DFT results

With PET-OMat-S (machine-learned potential), we obtain for Sr2Rh2GeSi in P4mm a lowest q = 0 optical phonon frequency ν_opt (minus sign if imaginary) of 94.72 cm-1.
Calculations on tetragonal SrTiO3 in I4/mcm (+3.6% [110]/[001] shear strain) with GGA-PBEsol (remark: doubtful: two programs disagree under PBEsol) yield a lowest q = 0 optical phonon frequency ν_opt (minus sign if imaginary) of -92.88 cm-1.
With HSE06+D3, we obtain for 3R-MoS2 in R3m (+1% uniaxial strain along [1-100]) a lowest q = 0 optical phonon frequency ν_opt (minus sign if imaginary) of 299.2 cm-1.
With r2SCAN meta-GGA, we obtain for Rb2ZrF4Cl2 in C2/m a lowest q = 0 optical phonon frequency ν_opt (minus sign if imaginary) of 31.23 cm-1, a direction-averaged optical dielectric constant of 2.333 and a mean long-wavelength refractive index of 1.527.
Calculations on In7N3As3Sb in Imm2 (-0.8% uniaxial strain along [001]) with GGA-PBEsol yield a lowest q = 0 optical phonon frequency ν_opt (minus sign if imaginary) of 24.08 cm-1.
Calculations on hexagonal Fe3Sn (-0.5% uniaxial strain parallel to [1-100]) with PET-OMat-S (machine-learned potential) yield a lowest q = 0 optical phonon frequency ν_opt (minus sign if imaginary) of 107.8 cm-1.
With PET-MAD-S 1.6 (machine-learned potential), we obtain for Ba2Cl5 in Ibam a lowest q = 0 optical phonon frequency ν_opt (minus sign if imaginary) of 59.71 cm-1.
With SevenNet-0 (machine-learned potential), we obtain for Sc2RuPd in P4/mmm a lowest q = 0 optical phonon frequency ν_opt (minus sign if imaginary) of 49.20 cm-1.
With r2SCAN meta-GGA, we obtain for half-Heusler TiRhSb in F-43m a lowest q = 0 optical phonon frequency ν_opt (minus sign if imaginary) of 206.6 cm-1, a mean κ_lat (T = 300 K) of 22.10 W/mK and an isotopically pure lattice thermal conductivity κ_pure at 300 K, averaged over x, y and z of 22.49 W/mK.
With r2SCAN meta-GGA, we obtain for RbKPdBr4 in Pmmm a lowest q = 0 optical phonon frequency ν_opt (minus sign if imaginary) of 50.60 cm-1, a direction-averaged optical dielectric constant of 2.895 and a mean long-wavelength refractive index of 1.702.
Calculations on SrCuO6I in P312 (+1.5% uniaxial strain parallel to [1-100]) with r2SCAN meta-GGA yield a lowest q = 0 optical phonon frequency ν_opt (minus sign if imaginary) of 121.1 cm-1.
Calculations on Cu3AsS4 in P-43m with HSE06 hybrid DFT yield a lowest q = 0 optical phonon frequency ν_opt (minus sign if imaginary) of 67.22 cm-1.
Calculations on V5Mo in P-3m1 (under biaxial strain of -1.2% in the (0001) plane) with PET-OMAD-S (machine-learned potential) yield a lowest q = 0 optical phonon frequency ν_opt (minus sign if imaginary) of 155.0 cm-1.
With r2SCAN meta-GGA, we obtain for Hf3TaP in Pm-3m a lowest q = 0 optical phonon frequency ν_opt (minus sign if imaginary) of 13.75 cm-1.
With HSE06 hybrid DFT, we obtain for InAl4As2Sb3 in Cm (-2% uniaxial strain along [010]) a lowest q = 0 optical phonon frequency ν_opt (minus sign if imaginary) of 45.19 cm-1.
With HSE06 hybrid DFT, we obtain for CsNa2ScP2O8 in P-3m1 a lowest q = 0 optical phonon frequency ν_opt (minus sign if imaginary) of -136.0 cm-1.
With BLYP, we obtain for CaPtLi2 in P4/mmm (on the lattice of CaPtAu2) a lowest q = 0 optical phonon frequency ν_opt (minus sign if imaginary) of -145.6 cm-1.
With PET-OMat-S (machine-learned potential), we obtain for Hf2Co3Al in R-3m a lowest q = 0 optical phonon frequency ν_opt (minus sign if imaginary) of 90.30 cm-1.
Calculations on InGaS2Se in Cmc2_1 (-0.75% uniaxial strain parallel to [010]) with r2SCAN+D3(BJ) yield a lowest q = 0 optical phonon frequency ν_opt (minus sign if imaginary) of 40.29 cm-1.
With PBEsol+D3(BJ), we obtain for BeZn3Te4 in P-43m a lowest q = 0 optical phonon frequency ν_opt (minus sign if imaginary) of 52.32 cm-1, a direction-averaged optical dielectric constant of 8.595, a mean long-wavelength refractive index of 2.932 and a Δn (n_e − n_o) of 0.000.
With PET-OMat-S (machine-learned potential), we obtain for epsilon-Ti2N in P4_2/mnm (-1.5% uniaxial strain parallel to [110]) a lowest q = 0 optical phonon frequency ν_opt (minus sign if imaginary) of -148.8 cm-1.
Calculations on ZrNb4 in C2/m (constrained to the TiNb4 lattice) with HSE06 hybrid DFT yield a lowest q = 0 optical phonon frequency ν_opt (minus sign if imaginary) of 49.79 cm-1.
Calculations on TaNb3C3 in R3m with MACE-MPA-0 (machine-learned potential) yield a lowest q = 0 optical phonon frequency ν_opt (minus sign if imaginary) of 68.88 cm-1.
With HSE06 hybrid DFT, we obtain for CaAuZn3 in I4mm a lowest q = 0 optical phonon frequency ν_opt (minus sign if imaginary) of 75.76 cm-1.
Calculations on Ca2PdIn in P4/mmm with GGA-PBEsol yield a lowest q = 0 optical phonon frequency ν_opt (minus sign if imaginary) of 69.31 cm-1.
With rVV10, we obtain for 1T-HfSe2 in P-3m1 (-1.6% uniaxial strain along [1-100]) a lowest q = 0 optical phonon frequency ν_opt (minus sign if imaginary) of 81.69 cm-1.
Calculations on SrNiZnAl2 in I4mm (constrained to the SrPtZnAl2 lattice) with HSE06 hybrid DFT yield a lowest q = 0 optical phonon frequency ν_opt (minus sign if imaginary) of 103.2 cm-1.
With HISS, we obtain for TaNbC2 in P-6m2 a lowest q = 0 optical phonon frequency ν_opt (minus sign if imaginary) of 220.3 cm-1.
Calculations on CsK3AuCl3 in Pm-3m ((111)-plane biaxial strain: +3%, cell clamped out of plane) with GGA-PBEsol yield a lowest q = 0 optical phonon frequency ν_opt (minus sign if imaginary) of 23.85 cm-1, a direction-averaged optical dielectric constant of 2.651, a mean long-wavelength refractive index of 1.628 and a Δn (n_e − n_o) of -0.003.
With r2SCAN+D3(BJ), we obtain for Be2Cd2Se3S in Cm a lowest q = 0 optical phonon frequency ν_opt (minus sign if imaginary) of 38.50 cm-1, a direction-averaged optical dielectric constant of 5.982 and a mean long-wavelength refractive index of 2.446.
Calculations on CaMgPO4F in C2/c (+2.25% [100]/[010] shear strain) with r2SCAN meta-GGA yield a lowest q = 0 optical phonon frequency ν_opt (minus sign if imaginary) of 53.77 cm-1, a direction-averaged optical dielectric constant of 2.623 and a mean long-wavelength refractive index of 1.619. Measurements on unstrained CaMgPO4F (isokite, C2/c) find a refractive index of 1.594 (at 589 nm, monoclinic).
Calculations on C2CdN2S2 in P2_1/c with MACE-MPA-0+D3(BJ) (machine-learned potential) yield a lowest q = 0 optical phonon frequency ν_opt (minus sign if imaginary) of 28.05 cm-1.